amorphous Al2O3 with 7.2 OH per nm², surface O atom (bonded to 3 Al; accepting an H bond from O; 2.9 Å below the adsorbate-free surface's top heavy atom) beside intact adsorbed SiH2Cl2, coverage 0.90 per nm² / r2SCAN ΔSCF on r2SCAN+rVV10 geometries (remark: its lab check passed, but had no case like this; one small patch, and a learned potential made the glass; the surface is metastable, as it has a lower form; a bond of the surface opens) / O 1s core-level binding energy (CLBE, from the surface's pre-adsorption vacuum level, aligned to one measured peak) 536.06 eV / O 1s BE shift from the substrate signal 0.03 eV / initial-state contribution to the O 1s core-level shift relative to the substrate peak -0.05 eV / final-state contribution to the O 1s core-level shift relative to the substrate peak 0.08 eV
SiO2 (amorphous, dried, strained and exposed Si, free OH: 1.4/nm²), surface O atom (bonded to 2 Si, and to Al of the adsorbate; 0.6 Å below the adsorbate-free surface's top heavy atom) beside intact adsorbed AlMe2Cl, adsorbed at a surface density of 0.69 × 10¹⁴ per cm² / PBEsol ΔSCF on r2SCAN+rVV10 geometries (remark: its lab check passed, but had no case like this; one small patch, and a learned potential made the glass; the surface is metastable, as it has a lower form; at best metastable, as a reacted form is lower) / O 1s core-level binding energy (CLBE, from the surface's pre-adsorption vacuum level, aligned to one measured peak) 537.91 eV / O 1s BE shift from the substrate signal -0.27 eV
HfO2(001) (monoclinic, clean surface), O atom (in ClMoO2; bonded to Mo) of reacted MoO2Cl2 (split into ClMoO2 (on Hf and O) and Cl (on Hf)), adsorbed at a surface density of 0.95 × 10¹⁴ per cm² / r2SCAN ΔSCF on r2SCAN+rVV10 geometries (remark: its lab check passed, but had no case like this; the surface is metastable, as it has a lower form; other products may be lower) / O 1s core-level binding energy (CLBE, from the surface's pre-adsorption vacuum level, aligned to one measured peak) 536.38 eV / O 1s BE shift from the substrate signal 0.33 eV / initial-state contribution to the O 1s core-level shift relative to the substrate peak 0.63 eV / final-state contribution to the O 1s core-level shift relative to the substrate peak -0.30 eV